DFT results

In2TeSe, sheet; LDA; electron affinity 4.12 eV